First-principles data

According to DFT-PBEsol, the band of the bend of OH bonded to Si (mixed with the Si-O stretch of OH bonded to Si; 3 modes per cell) at the reacting site after the step O-H* + O-HfCl3* → (O)2HfCl2* + HCl (earlier: HfCl4 binds at O-H and loses Cl as HCl) on amorphous SiO$_2$ slab bearing 4.1 OH per square nanometer of surface (1.5 nm² cell) (remark: not checked against measurements; one small patch, and a learned potential made the glass; the product may have lower forms; less sure, as it couples to atoms that were held) has an infrared band strength per cell for out-of-plane polarisation of 82 km/mol. At the DFT-PBEsol level, the band of the O-H stretch of OH bonded to two Ta (the higher in wavenumber of 2 such; one mode per cell) on amorphous Ta$_2$O$_5$ slab bearing 4.7 OH per square nanometer of surface (1.3 nm² cell) (remark: not checked against measurements; one small patch, and a learned potential made the glass; rough, from few k-points) shows an infrared band strength per cell, summed over the two in-plane axes of 27 km/mol. According to DFT-PBEsol, the band of the bend of CH bonded to two C (mixed with the skeletal bend at CH bonded to two C and Hf; the 4th highest in wavenumber of 7 such; one mode per cell) at the reacting site after the step O-H* + Hf(MeCp)2Me(OMe) → O-Hf(MeCp)2(OMe)* + CH4 on hydroxylated α-Al$_2$O$_3$(0001) (15.3 bridging OH/nm²) (1.4 nm² cell) (remark: not checked against measurements; the product may have lower forms; rough, from few k-points) has an infrared band strength per cell, summed over the two in-plane axes of 9.4 km/mol. According to r²SCAN+rVV10, the band of the symmetric Mo-O stretch of O bonded to Mo (one mode per cell) at the reacting site after the step C-H* + MoO2Cl2 → C-MoO2Cl* + HCl on diamond C(111):H surface (one H per top-layer C) (0.9 nm² cell) (remark: not checked against measurements; the product may have lower forms) has an infrared band strength per cell for out-of-plane polarisation of 17 km/mol.